Calculated properties

* Al$_{8}$Au$_{3}$CuCa (C2/m): r²SCAN density 6.918 g/cm³, mean distance to the nearest neighbour 2.663 Å, lattice constant a 5.430 Å, lattice constant b 12.65 Å, lattice constant c 6.890 Å, β of the conventional cell 112.5 °
* Cd$_{3}$ZnMn$_{3}$Sc$_{2}$ (Cm): r²SCAN density 7.447 g/cm³, mean distance to the nearest neighbour 2.645 Å, lattice constant a 8.645 Å, lattice constant b 4.865 Å, lattice constant c 8.088 Å, β of the conventional cell 120.5 °
* CoCs$_{2}$SeSF (P3m1): HSE density 5.411 g/cm³, mean distance to the nearest neighbour 2.664 Å, mean distance from S to its 3 nearest neighbours 2.409 Å, mean distance from Se to its 3 nearest neighbours 2.457 Å
* ZnAgCuSiS$_{4}$ (Pc): HSE density 4.155 g/cm³, mean distance to the nearest neighbour 2.229 Å, lattice constant a 6.310 Å, lattice constant b 6.727 Å, lattice constant c 9.699 Å, β of the conventional cell 130.3 °
* W$_{5}$MoBa$_{2}$Se$_{6}$ (Pm): r²SCAN density 9.152 g/cm³, mean distance to the nearest neighbour 2.776 Å, lattice constant a 9.069 Å, lattice constant b 4.486 Å, lattice constant c 9.072 Å, β of the conventional cell 119.9 °
* Co2FeNi (Pmm2): GGA-PBEsol density 9.160 g/cm³, mean distance to the nearest neighbour 2.453 Å, mean distance from Ni to its 12 nearest neighbours 2.460 Å, mean distance from Fe to its 12 nearest neighbours 2.462 Å
* Ta$_{3}$Te$_{5}$Se (Cm): r2SCAN+D3(BJ) density 9.010 g/cm³, mean distance to the nearest neighbour 2.688 Å, lattice constant a 14.78 Å, lattice constant b 3.633 Å, lattice constant c 9.247 Å, β of the conventional cell 110.8 °
* Al$_{4}$AgCuNi$_{6}$ (I4/mmm): r²SCAN density 7.324 g/cm³, mean distance to the nearest neighbour 2.457 Å, lattice constant a 4.001 Å, lattice constant c 17.89 Å, mean distance from Cu to its 14 nearest neighbours 2.714 Å, mean distance from Ag to its 14 nearest neighbours 2.716 Å